Computed values

| formula | system | theory | remark | result |
|---|---|---|---|---|
| MoOI2_ads → MoOI_ads + I_ads on silicon-terminated tetragonal MoSi2(112) | - | harmonic transition-state theory on optB88-vdW//rev-vdW-DF2 | the same calculation in rev-vdW-DF2 missed its lab check on barriers; the surface itself rearranges; no saddle, as the path falls straight to the products | log10 of the forward rate constant in s⁻¹ at 200 °C 13.0; log10 of the forward rate constant in s⁻¹ at 300 °C 13.1; log10 of the forward rate constant in s⁻¹ at 400 °C 13.1; log10 of the reverse rate coefficient in s⁻¹ per surface site at 300 °C, for unit coverages of the reacting species 8.8 |
| CH2NC(ads) → CH2(ads) + CN(ads) on ε-TaN(10-11) (N termination) | - | harmonic transition-state theory on optB88-vdW//rev-vdW-DF2 | the same calculation in rev-vdW-DF2 missed its lab check on barriers | log10 of the forward rate constant in s⁻¹ at 200 °C 4.3; log10 of the forward rate constant in s⁻¹ at 300 °C 5.9; log10 of the forward rate constant in s⁻¹ at 400 °C 7.1; log10 of the reverse rate coefficient in s⁻¹ per surface site at 300 °C, for unit coverages of the reacting species -2.9 |
| dissociation of adsorbed N2H4 into 2 adsorbed NH2 on Ru(0001) at an O precoverage of 11.8 nm⁻² | 1.02 nm² cell | harmonic transition-state theory on rev-vdW-DF2 | this method missed its lab check on clean surfaces' barriers; the layer rearranges into a higher form than its reference, and a lower one may exist | log10 of the forward rate constant in s⁻¹ at 200 °C 3.4; log10 of the forward rate constant in s⁻¹ at 300 °C 5.0; log10 of the forward rate constant in s⁻¹ at 400 °C 6.2; log10 of the reverse rate coefficient in s⁻¹ per surface site at 300 °C, for unit coverages of the reacting species -1.9 |
| the reaction Ir(CH2CHCH2)* + O* → Ir* + CH2CH(CH2)O* on Ir(111) | - | harmonic transition-state theory on rev-vdW-DF2 | this method missed its lab check on barriers; the saddle is only one stage's, and another may be higher; DFT didn't follow the whole path | log10 of the forward rate coefficient in s⁻¹ per surface site at 200 °C, for unit coverages of the reactants -5.4; log10 of the forward rate coefficient in s⁻¹ per surface site at 300 °C, for unit coverages of the reactants -2.3; log10 of the forward rate coefficient in s⁻¹ per surface site at 400 °C, for unit coverages of the reactants -0.2; log10 of the reverse rate coefficient in s⁻¹ per surface site at 300 °C, for unit coverages of the reacting species 7.7 |
| the reaction MoO(N(CH3)2)* → MoO* + N(CH3)2* on Mo(110) | - | harmonic transition-state theory on RPBE//rev-vdW-DF2 | no saddle, as the path falls straight to the products | log10 of the forward rate constant in s⁻¹ at 200 °C 5.8; log10 of the forward rate constant in s⁻¹ at 300 °C 7.0; log10 of the forward rate constant in s⁻¹ at 400 °C 7.8; log10 of the reverse rate coefficient in s⁻¹ per surface site at 300 °C, for unit coverages of the reacting species 10.3 |
| the reaction WOF4* → WOF3* + F* on Si-terminated tetragonal WSi2(112) | - | harmonic transition-state theory on rev-vdW-DF2 | this method missed its lab check on barriers; the saddle is mainly another motion than the bond's breaking | log10 of the forward rate constant in s⁻¹ at 200 °C 12.1; log10 of the forward rate constant in s⁻¹ at 300 °C 12.1; log10 of the forward rate constant in s⁻¹ at 400 °C 12.1; log10 of the reverse rate coefficient in s⁻¹ per surface site at 300 °C, for unit coverages of the reacting species -7.9; common logarithm of the reaction probability per molecule striking the surface from the gas at 300 °C -0.1 |
| reaction Rh(C2H4)2(acac)* → Rh(CH3C(O)CHC(CH2)O)(C2H4)2* + H* on Rh(111) precovered with 23.5 B per nm² | 1.57 nm² cell, acac: acetylacetonate | harmonic transition-state theory on rev-vdW-DF2 | this method missed its lab check on clean surfaces' barriers; an adsorbed state may be short-lived; the layer has a lower arrangement that the search missed; the search may have missed a lower arrangement of the layer | log10 of the forward rate constant in s⁻¹ at 200 °C 0.6; log10 of the forward rate constant in s⁻¹ at 300 °C 2.7; log10 of the forward rate constant in s⁻¹ at 400 °C 4.1 |
| BCl2* → BCl* + Cl* on Cu(111) | - | harmonic transition-state theory on r²SCAN+rVV10//rev-vdW-DF2 | the same calculation in rev-vdW-DF2 missed its lab check on barriers | log10 of the forward rate constant in s⁻¹ at 200 °C 11.0; log10 of the forward rate constant in s⁻¹ at 300 °C 11.3; log10 of the forward rate constant in s⁻¹ at 400 °C 11.5; log10 of the reverse rate coefficient in s⁻¹ per surface site at 300 °C, for unit coverages of the reacting species 6.3 |
| SiH2* → SiH* + H* on W(110) | - | harmonic transition-state theory on r²SCAN+rVV10//rev-vdW-DF2 | the same calculation in rev-vdW-DF2 missed its lab check on barriers | log10 of the forward rate constant in s⁻¹ at 200 °C 12.8; log10 of the forward rate constant in s⁻¹ at 300 °C 12.8; log10 of the forward rate constant in s⁻¹ at 400 °C 12.8; log10 of the reverse rate coefficient in s⁻¹ per surface site at 300 °C, for unit coverages of the reacting species 8.7 |
| SiHN(CH3)2* decomposition to N(CH3)2* + SiH* on an Si-terminated MnP-type RhSi(011) slab with axes labelled so that b < a < c | - | harmonic transition-state theory on r²SCAN+rVV10//rev-vdW-DF2 | the same calculation in rev-vdW-DF2 missed its lab check on barriers | log10 of the forward rate constant in s⁻¹ at 200 °C 7.8; log10 of the forward rate constant in s⁻¹ at 300 °C 8.8; log10 of the forward rate constant in s⁻¹ at 400 °C 9.6; log10 of the reverse rate coefficient in s⁻¹ per surface site at 300 °C, for unit coverages of the reacting species 12.0 |
| SiH2Cl* → SiHCl* + H* on Ni(111) | - | harmonic transition-state theory on optB88-vdW//rev-vdW-DF2 | the same calculation in rev-vdW-DF2 missed its lab check on barriers | log10 of the forward rate constant in s⁻¹ at 200 °C 11.9; log10 of the forward rate constant in s⁻¹ at 300 °C 12.1; log10 of the forward rate constant in s⁻¹ at 400 °C 12.3; log10 of the reverse rate coefficient in s⁻¹ per surface site at 300 °C, for unit coverages of the reacting species 10.8 |
| the reaction SiF4* → SiF3* + F* on Si-terminated TaSi2(10-12) | - | harmonic transition-state theory on optB88-vdW//rev-vdW-DF2 | the same calculation in rev-vdW-DF2 missed its lab check on barriers | log10 of the forward rate constant in s⁻¹ at 200 °C 5.1; log10 of the forward rate constant in s⁻¹ at 300 °C 6.2; log10 of the forward rate constant in s⁻¹ at 400 °C 7.0; log10 of the reverse rate coefficient in s⁻¹ per surface site at 300 °C, for unit coverages of the reacting species 4.2; common logarithm of the reaction probability per molecule striking the surface from the gas at 300 °C -6.3 |
| reaction Ru(dmbd)* → Ru* + dmbd* on Al-terminated RuAl(100) | dmbd: 2,3-dimethylbutadiene | harmonic transition-state theory on RPBE//rev-vdW-DF2 | DFT didn't follow the whole path | log10 of the forward rate constant in s⁻¹ at 200 °C -3.1; log10 of the forward rate constant in s⁻¹ at 300 °C -0.5; log10 of the forward rate constant in s⁻¹ at 400 °C 1.3; log10 of the reverse rate coefficient in s⁻¹ per surface site at 300 °C, for unit coverages of the reacting species 5.7 |
| CH2CC(ads) → CHCC(ads) + H(ads) on Al3Sc(111) with mixed Al/Sc termination | - | harmonic transition-state theory on optB88-vdW//rev-vdW-DF2 | the same calculation in rev-vdW-DF2 missed its lab check on barriers | log10 of the forward rate constant in s⁻¹ at 200 °C 8.5; log10 of the forward rate constant in s⁻¹ at 300 °C 9.2; log10 of the forward rate constant in s⁻¹ at 400 °C 9.7; log10 of the reverse rate coefficient in s⁻¹ per surface site at 300 °C, for unit coverages of the reacting species 5.4 |
| C2H6* → 2 CH3* on Co/Si-terminated CoSi2(110) | - | harmonic transition-state theory on optB88-vdW//rev-vdW-DF2 | the same calculation in rev-vdW-DF2 missed its lab check on barriers | log10 of the forward rate constant in s⁻¹ at 200 °C -14.8; log10 of the forward rate constant in s⁻¹ at 300 °C -10.3; log10 of the forward rate constant in s⁻¹ at 400 °C -7.1; log10 of the reverse rate coefficient in s⁻¹ per surface site at 300 °C, for unit coverages of the reacting species -10.5; common logarithm of the reaction probability per molecule striking the surface from the gas at 300 °C -21.8 |
| reaction Ti(CH3CH(CH3)O)(CH3C(CH3)O)* → Ti(CH3CH(CH3)O)* + CH3C(CH3)O* on Si-terminated C54-TiSi2(111) | - | harmonic transition-state theory on optB88-vdW//rev-vdW-DF2 | the same calculation in rev-vdW-DF2 missed its lab check on barriers; the barrier may be too low, as DFT didn't follow the whole path | log10 of the forward rate constant in s⁻¹ at 200 °C 4.6; log10 of the forward rate constant in s⁻¹ at 300 °C 6.2; log10 of the forward rate constant in s⁻¹ at 400 °C 7.3; log10 of the reverse rate coefficient in s⁻¹ per surface site at 300 °C, for unit coverages of the reacting species 8.3 |
| the reaction Al(CH3CH(CH2)CH3)3Cl* + Ti(CH3)Cl2* → Al(CH3CH(CH2)CH3)2Cl* + Ti(CH3CH(CH2)CH3)(CH3)Cl2* on Al-terminated γ-TiAl(110) | - | harmonic transition-state theory on rev-vdW-DF2 | this method missed its lab check on barriers | log10 of the forward rate coefficient in s⁻¹ per surface site at 200 °C, for unit coverages of the reactants 2.5; log10 of the forward rate coefficient in s⁻¹ per surface site at 300 °C, for unit coverages of the reactants 4.2; log10 of the forward rate coefficient in s⁻¹ per surface site at 400 °C, for unit coverages of the reactants 5.3; log10 of the reverse rate coefficient in s⁻¹ per surface site at 300 °C, for unit coverages of the reacting species -0.1 |
| reaction Cu(P(CH3)3)(acac)* → Cu(CH3C(O)CHC(CH2)O)(P(CH3)3)* + H* on Al-terminated θ-CuAl2(001) | acac: acetylacetonate | harmonic transition-state theory on r²SCAN+rVV10//rev-vdW-DF2 | the same calculation in rev-vdW-DF2 missed its lab check on barriers; a bond is so stretched that an adsorbate may be little more than its pieces; a reactant or product has no intact minimum | log10 of the forward rate constant in s⁻¹ at 200 °C -4.3; log10 of the forward rate constant in s⁻¹ at 300 °C -1.2; log10 of the forward rate constant in s⁻¹ at 400 °C 0.9 |
| elementary step AlFI* + * → AlI* + F* on Al3Ti(110) with Al termination | - | harmonic transition-state theory on RPBE//rev-vdW-DF2 | - | log10 of the forward rate constant in s⁻¹ at 200 °C 7.3; log10 of the forward rate constant in s⁻¹ at 300 °C 8.3; log10 of the forward rate constant in s⁻¹ at 400 °C 9.0; log10 of the reverse rate coefficient in s⁻¹ per surface site at 300 °C, for unit coverages of the reacting species 11.6 |
| elementary step SiClCH3* + * → SiCH3* + Cl* on NiSi2(111) with Si termination | - | harmonic transition-state theory on rev-vdW-DF2 | this method missed its lab check on barriers | log10 of the forward rate constant in s⁻¹ at 200 °C 10.6; log10 of the forward rate constant in s⁻¹ at 300 °C 11.0; log10 of the forward rate constant in s⁻¹ at 400 °C 11.2; log10 of the reverse rate coefficient in s⁻¹ per surface site at 300 °C, for unit coverages of the reacting species 8.8 |
| elementary step PH2* + * → PH* + H* on Mo3Si(110) with Si termination | - | harmonic transition-state theory on r²SCAN+rVV10//rev-vdW-DF2 | the same calculation in rev-vdW-DF2 missed its lab check on barriers | log10 of the forward rate constant in s⁻¹ at 200 °C 11.3; log10 of the forward rate constant in s⁻¹ at 300 °C 11.6; log10 of the forward rate constant in s⁻¹ at 400 °C 11.8; log10 of the reverse rate coefficient in s⁻¹ per surface site at 300 °C, for unit coverages of the reacting species 7.9 |
| reaction Ni(EtCp)* → Ni(cyclo[C(CHCH3)CHCHCHCH])* + H* on Ni/Si-terminated NiSi(111) | - | harmonic transition-state theory on rev-vdW-DF2 | this method missed its lab check on barriers; the barrier may be too low, as DFT didn't follow the whole path | log10 of the forward rate constant in s⁻¹ at 200 °C 6.5; log10 of the forward rate constant in s⁻¹ at 300 °C 7.6; log10 of the forward rate constant in s⁻¹ at 400 °C 8.4; log10 of the reverse rate coefficient in s⁻¹ per surface site at 300 °C, for unit coverages of the reacting species 1.9 |
| reaction Ni(iPr-amd)2* + H* → Ni(iPr-amd)* + HiPr-amd* on Ni-terminated δ-Ni2Si(100) (axes b < a < c) | HiPr-amd: N,N'-diisopropylacetamidine, iPr-amd: N,N'-diisopropylacetamidinate | harmonic transition-state theory on RPBE//rev-vdW-DF2 | only an estimate, as no saddle converged | log10 of the forward rate coefficient in s⁻¹ per surface site at 200 °C, for unit coverages of the reactants -2.0; log10 of the forward rate coefficient in s⁻¹ per surface site at 300 °C, for unit coverages of the reactants 0.7; log10 of the forward rate coefficient in s⁻¹ per surface site at 400 °C, for unit coverages of the reactants 2.7; log10 of the reverse rate coefficient in s⁻¹ per surface site at 300 °C, for unit coverages of the reacting species -15.4 |
| CH3NCH2_ad → CH3NCH_ad + H_ad on IrSi (011) (Si-terminated, axes b < a < c) | - | harmonic transition-state theory on RPBE//rev-vdW-DF2 | - | log10 of the forward rate constant in s⁻¹ at 200 °C 9.9; log10 of the forward rate constant in s⁻¹ at 300 °C 10.5; log10 of the forward rate constant in s⁻¹ at 400 °C 10.9; log10 of the reverse rate coefficient in s⁻¹ per surface site at 300 °C, for unit coverages of the reacting species 7.3; common logarithm of the reaction probability per molecule striking the surface from the gas at 300 °C -0.4 |